[HSE06] BaLaCuThS5 (Fmmm): computed smallest direct gap = 1.71 eV, computed E_g^SOC = 1.47 eV
[HSE06] NbPtAl (#216): computed smallest direct gap = 0.68 eV, computed E_g^SOC = 0.49 eV